Calculated properties

When In on Ga's site next to Mn on Ga's site in wurtzite GaN (P63mc) (charge +2, spin 1, about C1 symmetry, nucleus: Ga with 4 N at 1.92 to 2.05 Å, 3.19 Å from the atom with the most spin) is calculated with DD-PBE0 on HSE06 geometries, the e²qQ/h for ⁶⁹Ga is 32.2 MHz and the integrated spin magnetization in the atom's Voronoi volume is 0.008 electrons.